## Cr5Ru3 (Cmmm)
LDA (VWN) results
mean density of states in a window of roughly ±0.2 eV centred on EF: 0.964 states/eV per atom
maximum atom-resolved spin moment: 0.000 μ_B

## iron gold antimonide FeAuSb₄ (P2/m), +1.5% equibiaxial strain in (001)
r2SCAN meta-GGA results
mean density of states in a window of roughly ±0.2 eV centred on EF: 0.502 states/eV per atom
strain energy per atom: 5.883 meV atom⁻¹
average in-plane stress (σxx + σyy)/2 (tensile > 0): 2.655 GPa

## cesium manganese fluoride Cs₂MnF₅ (P4/mmm), +0.5% equibiaxial strain in (001)
PBEsol+DMFT results
remark: not the ground state
largest screened d-shell local moment in the paramagnetic phase: 3.918 μ_B
largest instantaneous d-shell moment m_inst: 3.969 μ_B

## TaIr5 (C2/m)
GGA-PBEsol results
mean density of states in a window of roughly ±0.2 eV centred on EF: 0.862 states/eV per atom
G_VRH: 208.7 GPa
Young's modulus E in the Hill approximation: 524.2 GPa
Poisson's ratio (Voigt–Reuss–Hill average): 0.256
aggregate compressional wave velocity VP: 5.405 km s⁻¹
S-wave velocity of the polycrystalline material: 3.095 km s⁻¹

## Mn-Pt-Al compound Mn₂PtAl₃ (Pmmm), FM configuration
GGA-PBEsol results
mean density of states in a window of roughly ±0.4 eV centred on EF: 0.683 states/eV per atom
degree of spin polarisation around EF: -54.84 %
maximum atom-resolved spin moment: 1.472 μ_B

## MoCs₂I₃Br₃ (P3̄m1), +1% equibiaxial strain in (0001)
r2SCAN meta-GGA results
cell parameter a: 7.992 angstrom
unit-cell parameter c: 13.03 angstrom
calculated density: 4.526 g/cm^3
⟨dNN⟩: 2.944 angstrom
minimum distance from I to its nearest neighbors: 2.772 angstrom
distance from iodine to the furthest atom in its first coordination sphere: 2.772 angstrom

## GeHf₆C₆Sn (R3m)
r2SCAN meta-GGA results
formation energy per atom: -0.2 eV atom⁻¹

## Ba₃GeBr₂ (Immm)
PET-OMat-S (machine-learned potential) results
lowest q = 0 optical phonon frequency ν_opt (minus sign if imaginary): 49.85 1/cm